Zn substituting for Cu at the Σ5 (310)[001] symmetric tilt grain boundary in θ-CuAl2 (1.1 solute atoms per nm²) was studied in PBEsol + Landauer transport (remark: the same calculation in r2SCAN missed its lab check on pure metals' clean boundaries; may include another fault beside the boundary; the solute hardly binds there; the solute's site lies off the boundary plane; may not be converged), where its solute-induced increase in specific grain boundary resistance equals 0.020 fΩ m², its RA equals 0.467 fΩ m², its mean electron reflectivity equals 30.9 % and its conductance per area from the Landauer formula equals 0.6610 ×10¹⁵ S/m².
Within HSE06, substitutional Sc on the Hf site adjacent to a missing O atom (Sc_Hf–v_O) in HZO [Pc, no. 7] (polar orthorhombic phase, Hf and Zr in alternate (001) planes, charge 0, spin 1/2, on the O site with 2 Hf and 1 Zr at a mean 2.11 Å, about C1 symmetry, nucleus: O with 2 Zr at 2.05 to 2.16 Å and 1 Hf at 2.10 Å, 4.84 Å from the atom with the most spin) is found to have a ¹⁷O Fermi contact term of -8.85 MHz, an axial component of the ¹⁷O hyperfine tensor, (A∥ − A_iso)/2 of -2.94 MHz, a ¹⁷O quadrupole coupling constant of 1.32 MHz, an electric field gradient asymmetry parameter of 0.77, a ∫(ρ↑ − ρ↓) dV over the atom's Voronoi cell of 0.040 electrons and a spin-up minus spin-down s occupation in the atom's PAW sphere of 0.001 electrons.
the gas-phase ligand exchange SnCl4 + GeH4 → SnHCl3 + GeH3Cl was studied in PBE0-D3(BJ)//ωB97X-D3(BJ) (remark: not checked against measurements), where its heat of reaction ΔH at 298 K equals 2.5 kJ/mol.
an added K atom in a-SnO2 (charge q = +1, average of all cells) was studied in r2SCAN (remark: a learned potential made the glass), where its Bader net charge qB of K at the initial site of the migration path equals 0.82 e, its net magnetic moment (spin) before the hop equals 0.0 μ_B, its NN distance of K (initial state, IS, of the migration path) equals 2.48 angstrom and its strain energy of the glass in the initial state of migration equals 1.19 eV.
Within DD-PBE0 on HSE06 geometries, substitutional C on the O site adjacent to substitutional Zr on the Si site (C_O–Zr_Si) in alpha-quartz silica [P3221, no. 154] (charge +1, spin 1/2, about C1 symmetry, nucleus: Zr with 5 O at 1.89 to 2.58 Å and 1 C at 2.13 Å, part of the defect, 2.13 Å from the atom with the most spin) (remark: a lower, rearranged state exists) is found to have a ⁹¹Zr nuclear quadrupole coupling constant (NQCC) of 24.4 MHz and a ∫(ρ↑ − ρ↓) dV over the atom's Voronoi cell of 0.061 electrons.
Within r2SCAN, an added Pd atom in a-Si3N4 (charge q = -1, EF − E_VBM = Eg/2, mean of the per-cell minimum-energy sites) (remark: not checked against measurements; a learned potential made the glass; the guest binds to a flaw of the glass in some cells; charge or spin leaves the guest in some cells; the glass settled further in some cells) is found to have a solution energy relative to bulk Pd of 1.68 eV and a solution energy relative to a free Pd atom of -2.42 eV.
Within r2SCAN+rVV10, a polar o-phase (Pca21) HfO2 (101) film with 8 layers of metal ions and vacuum on both sides (bulk P along [001], 1 surface oxygen per face per 36 Å² cell replaced, each by 2 chlorine atoms) (remark: not checked against measurements; includes the effect of the field from its faces' net charge; the bare film is only metastable; it may have no barrier to the lower form; only metastable) is found to have a ΔE per O → 2 Cl exchange vs. the bare slab (HCl in, H2O out, negative if favorable) of -2.909 eV.
A Br atom (in Br2HOSn; bonded to Sn; one of 2 alike) of the adsorbed product of the step O-SnBr3* + H2O → O-SnBr2(OH)* + HBr (earlier: SnBr4 binds at O-H and loses Br as HBr) on am-InGaZnO4 with a surface OH concentration of 6.9 per nm² (coverage = 0.86/nm2) was studied in HSE06 ΔSCF on r2SCAN+rVV10 geometries (remark: its lab check passed, but had no case like this; one small patch, and a learned potential made the glass; the surface is metastable, as it has a lower form; the product may have lower forms), where its Br 3d5/2 core-level binding energy (CLBE, from the surface's pre-adsorption vacuum level, aligned to one measured peak) equals 73.84 eV.
Within r2SCAN + one-dimensional multiphonon theory with HSE06 coupling, Ga on As's site next to a vacancy of As in zinc-blende GaAs [F-43m] (net spin 1 μB at charge 0 and 0 μB at charge -1, in a metastable form at charge -1) (remark: other routes probably dominate; such values missed their lab check badly, and real capture can be far faster) is found to have an electron capture cross section by direct multiphonon emission at room temperature for the defect in charge state 0 of 1e-19 cm².
Within HSE06-D3//r2SCAN+rVV10, PH3 adsorption complex on hydroxylated α-Al2O3(0001) (5.1 terminal OH/nm², 5.1 bridging OH/nm²) (0.73 intact molecules per nm²) (remark: not checked against measurements) is found to have an E_ads (negative for stable adsorption) of -0.47 eV.
the gas-phase dissociative ionization e⁻ + V(NtBu)F3 → V(NtBu)F2 + F⁺ + 2 e⁻ was studied in PBE0-D3(BJ)//ωB97X-D3(BJ) (remark: not checked against measurements; the double hybrid and the other functionals disagree), where its thermochemical onset at 0 K equals 22.36 eV.
Within RPBE//rev-vdW-DF2, SiH2Cl2 adsorbed on the Cl-precovered (6.9 nm⁻²), Ni/Si-terminated NiSi(111) surface (slab area 1.16 × 10⁻¹⁴ cm² per cell) (remark: the same calculation in rev-vdW-DF2 missed its lab check on clean surfaces) is found to have an adsorption energy (negative values indicate binding) of 0.20 eV and a ΔE_ads relative to the clean surface (positive = weaker adsorption) of 0.00 eV.
Within r2SCAN ΔSCF, substitutional Mg on the B site adjacent to a missing N atom (Mg_B–v_N) in cubic boron nitride (charge 0, atom: B with 3 N at 1.50 to 1.53 Å, 1.7 Å from the defect) (remark: such values missed their lab check, which had only other elements) is found to have a B 1s BE shift vs. pristine crystal of -0.46 eV, an initial-state B 1s binding-energy shift with respect to the pristine crystal of 0.43 eV and a core-hole screening component of the boron 1s XPS chemical shift vs. the defect-free crystal of -0.89 eV.
the gas-phase reaction CH3C(CH3)NCHCH2 → CH3C(CH3)NH + C2H2 was studied in optB88-vdW//PBE0-D3(BJ) (remark: not checked against measurements), where its ΔH_rxn at 298 K equals 156.4 kJ/mol.
Within PBEsol on rescaled r2SCAN geometries, the Ru-O pair (Ru on Al's site and interstitial O) in Al [Fm-3m] (108-site supercell, 3.37 Å apart, sharing 2 host neighbours, O beside 4 Al) (remark: not checked against measurements; may not be converged with the k-mesh) is found to have a binding energy (positive for attraction) of 0.043 eV.
The 12 O atoms (those within 4 Å of the defect) at interstitial H (charge -1; as H on metal; nearest metals Zn at 1.8 Å, In at 2.0 Å, Zn at 2.6 Å, Ga at 2.8 Å and Ga at 2.9 Å) in a-InGaZnO (In:Ga:Zn = 1:3:2) was studied in r2SCAN (remark: not checked against measurements; a learned potential made the glass; usually not the lowest form at this charge; without the cell's charged background, about 0.2 eV higher per unit of positive charge), where its average initial-state O 1s core-level binding energy shift relative to the same atoms in the defect-free structure equals -0.26 eV.
Within r2SCAN+rVV10//rev-vdW-DF2, the splitting of surface-bound Si2H6 into surface-bound SiH3SiH2 and one hydrogen adatom on the Si termination of C54-TiSi2(111) precovered with C6H6 at an areal density of 1.7 nm⁻² (slab area 1.82 × 10⁻¹⁴ cm² per cell) (remark: the same calculation in rev-vdW-DF2 missed its lab check on clean surfaces' barriers) is found to have a reverse activation barrier from the separately adsorbed products of 0.40 eV and an apparent activation barrier, referenced to the gas-phase reactant of -0.58 eV.
Within harmonic transition-state theory on optB88-vdW//rev-vdW-DF2, the reaction Si2H6* → SiH3SiH2* + H* on Co/Si-terminated CoSi(100) precovered with 4.3 PF3 per nm² (1.17 nm² cell) (remark: the same calculation in rev-vdW-DF2 missed its lab check on clean surfaces' barriers) is found to have a lg(k_fwd/s⁻¹) at 200 °C of 10.6, a lg(k_fwd/s⁻¹) at 300 °C of 10.9, a lg(k_fwd/s⁻¹) at 400 °C of 11.2, a log₁₀(k_−1/s⁻¹), reverse step, per site with θ = 1 for each reacting adsorbate, T = 300 °C of 13.1 and a log10 of the probability of reaction per impinging gas molecule at 300 °C, provided the layer does not block it of 0.0.
Within r2SCAN ΔSCF on r2SCAN+rVV10 geometries, a Mo atom (bonded to 5 Cl, and to 4 Ta of the surface) of intact adsorbed MoCl5 on clean Ta(110) (coverage = 0.81/nm2) (remark: not checked against measurements; at best metastable, as a reacted form is lower; less sure for a transition metal in a compound) is found to have a Mo 3d5/2 core-level shift vs. Mo bonded to 6 C in gaseous molybdenum hexacarbonyl (adsorbate-free surface work function added) of -2.28 eV, an initial-state part of the Mo 3d5/2 shift (relative to Mo bonded to 6 C in gaseous hexacarbonylmolybdenum, after adding the adsorbate-free surface's work function) of 0.75 eV and a final-state (screening) part of the Mo 3d5/2 shift (relative to Mo bonded to 6 C in gaseous hexacarbonylmolybdenum, after adding the adsorbate-free surface's work function) of -3.03 eV.
Mg_Cu at the θ-CuAl2(001) (Al-terminated)/bilayer-graphene coincidence interface (1 solute atom/1.08 nm², supercell matching 3:20 surface cells, rotation θ = 15°, ε(graphene) = 3.5%, -0.4%) was studied in rev-vdW-DF2 (remark: not checked against measurements; an idealized interface, with no sites tried inside the graphene; the solute relaxes over 1 Å off that site), where its impurity segregation energy at the most favourable site with respect to a substitutional lattice site in bulk CuAl2 (negative = exothermic) equals -0.27 eV.
Within HSE06 ΔSCF on r2SCAN+rVV10 geometries, a Hf atom (in C6H18HfN3; bonded to 3 N, and to Ge of the surface) of the adsorbed product of the step Ge-H* + Hf(NMe2)4 → Ge-Hf(NMe2)3* + HNMe2 on fully H-covered Ge(111) (one terminal H per top Ge) (coverage = 0.80/nm2) (remark: its lab check passed, but had no case like this; its calibration, in a metal, may not carry over; the product may have lower forms; less sure, as electrons probably drifted into a level that the hole pulls down; less sure for a transition metal in a compound) is found to have a Hf 4f7/2 core-level binding energy (CLBE, from the surface's pre-adsorption vacuum level, aligned to one measured peak) of 20.14 eV.
A Ga atom (bonded to 5 O; 3.12 Å from the defect) at interstitial H (charge -1; as H on metal; nearest metals Ga at 1.6 Å, In at 2.1 Å, Ga at 2.8 Å, Ga at 2.8 Å and Ga at 2.8 Å) in amorphous In-Ga oxide (In:Ga = 1:2) was studied in r2SCAN (remark: not checked against measurements; a learned potential made the glass; usually not the lowest form at this charge; without the cell's charged background, about 0.2 eV higher per unit of positive charge; with the core hole its sign may differ), where its Ga 1s BE shift (initial state only) vs. mean Ga BE of the defect-free film equals -0.44 eV and its Ga 1s binding energy shift in the initial-state approximation, relative to the same atom without the defect equals -0.12 eV.
Within CCSD(T)//ωB97X-D3(BJ), the removal of CO from gaseous Ni(CO)3(OH2) to leave Ni(CO)2(OH2) (remark: not checked against measurements; some of this molecule's thresholds have a large triples correction) is found to have a 0 K bond dissociation energy of 1.13 eV.
Within G0W0@ωB97X-D3(BJ)//ωB97X-D3(BJ), gaseous ZrS2 (name: zirconium disulfide) (remark: not checked against measurements) is found to have an ionization energy of occupied level 1, counted from the highest, degenerate levels grouped of 8.4 eV, an ionization energy of occupied level 2, counted from the highest, degenerate levels grouped of 9.3 eV, an ionization energy of occupied level 3, counted from the highest, degenerate levels grouped of 9.5 eV, an ionization energy of occupied level 4, counted from the highest, degenerate levels grouped of 9.9 eV, an ionization energy of occupied level 5, counted from the highest, degenerate levels grouped of 10.2 eV and an ionization energy of occupied level 6, counted from the highest, degenerate levels grouped of 18.9 eV.